First-principles data

When LaS2 in Immm is calculated with G0W0+BSE, the refractive index at 589 nm with excitons is 2.507.